Within GGA-PBEsol, LuP2Pt4 (space group No. 136) is found to have an elastic constant C33 of 254.7 GPa, an elastic constant C44 of 56.25 GPa, a Poisson's ratio (Hill average) of 0.385, a longitudinal speed of sound in a polycrystal of 4.150 km/s, a transverse speed of sound in a polycrystal of 1.794 km/s and an elastic Debye temperature of 240.5 K.
CN2Nb2Ti (space group No. 156) was studied in r²SCAN, where its volume equals 10.5 Å³/atom.
CsCrS2 (space group R-3m) was studied in GGA-PBE, where its volume equals 23.3 Å³/atom.
Within MACE-MPA-0+D3(BJ) (machine-learned potential), Al2CdO6Zn2 (space group No. 160) is found to have a lowest optical phonon at the zone centre (negative if imaginary) of 41.59 cm⁻¹.